H-terminated Ge(110) (one H per top Ge atom) with 8.8 H per nm² additionally adsorbed, in-plane supercell area: 1.36 nm2 by r²SCAN+rVV10 (remark: a rebuilt layer, which a real surface needn't reach) → N_broken (back bonds, per cell) 10
hafnium dioxide in Pca2_1, orthorhombic, Sc replacing Hf next to C replacing O, charge state +3, 3-fold coordinated O site, C1 symmetry by RPBE at r²SCAN's lattice → average C–O bond length over 2 bonds to the defect C 1.328 Å
otherwise H-covered InN(0001), reaction AlCl3(g) + NH2* → NH(AlCl2)* + HCl(g) (exchange with a surface group; the two bonds swap partners) at a surface In atom, H on three top atoms in four, a neighbouring In bears H, 1.30 nm² cell by r²SCAN+rVV10 (remark: not checked against measurements; the surface rearranged as it relaxed) → E_ads before reaction (negative = bound) -2.54 eV
amorphous Ta2O5 with 4.7 OH per nm², N atom (in C5H16NSi, which has no bond to the surface; bonded to H, 2 C and Si; donating an H bond to O) of reacted SiMe3(NMe2) (turned into C5H16NSi (with H from the slab, with no bond to the surface)), coverage 0.79 per nm² by HSE06 ΔSCF on r²SCAN+rVV10 geometries (remark: not checked against measurements; one small patch, and a learned potential made the glass; the surface is metastable, as it has a lower form; other products may be lower) → ΔBE(N 1s) vs. N bonded to 2 C and 1 Si in Me3SiNMe2(g) 2.17 eV
a free-standing (001) film of 6 cation layers cut from monoclinic (P21/c) Hf0.5Zr0.5O2, Hf and Zr in alternate planes, 2×1 cell, bare, doped with 2 Lu for Hf and 1 O vacancy per 53 Å² cell, dopants in the middle layers by one-shot HSE06 on r²SCAN+rVV10 orbitals and geometries (remark: not checked against measurements) → Lu incorporation energy from bixbyite Lu2O3 with monoclinic HfO2 formed 0.623 eV per Lu
amorphous InGaZnO4 surface at a coverage of 6.9 OH per nm², N atom (in C6H18N3Ta; bonded to 2 C and Ta; N-C 1.46 Å, N-Ta 1.94 Å) of the adsorbed product of the step O-H* + O-Ta(NMe2)4* → (O)2Ta(NMe2)3* + HNMe2 (earlier: Ta(NMe2)5 binds at O-H and loses NMe2 as HNMe2), at a coverage of 0.86/nm² by r²SCAN ΔSCF on r²SCAN+rVV10 geometries (remark: not checked against measurements; one small patch, and a learned potential made the glass; the surface is metastable, as it has a lower form; the product may have lower forms) → core-level N 1s binding-energy shift relative to N bonded to 2 C and Ta in gaseous Ta(NMe2)5, a mean over 5 such atoms 1.03 eV, ground-state (initial-state) contribution to the N 1s binding-energy shift relative to N bonded to 2 C and Ta in gaseous Ta(NMe2)5, averaged over 5 such atoms 1.85 eV, final-state contribution to the N 1s core-level shift vs. N bonded to 2 C and Ta in gas-phase Ta(NMe2)5, averaged over 5 such atoms -0.82 eV
bare Cu(111), one impact of a neutral 25 eV Cl atom, incident along the normal, aimed at a point 0.1 Å from the highest Cu atom, on a line that passes 0.10 Å from Cu at the top and 1.36 Å from Cu 2.1 Å below the top, slab at 0 K, depths below the host's highest atom, negative above it by r²SCAN molecular dynamics (remark: one trajectory, not a mean) → projectile depth at 46.8 fs -2.15 Å, projectile depth at 64.2 fs -2.75 Å, projectile depth at 82.7 fs -3.26 Å, projectile depth at 103.6 fs -3.72 Å, projectile depth at 126.9 fs -4.11 Å
4H-SiC in P63mc, Sc on Si's site next to Si on C's site, 4H polytype, charge +4, Cs symmetry by PBEsol at r²SCAN's lattice (remark: further local modes may be missing) → average Si–C bond length over 3 bonds to the defect Si 1.857 Å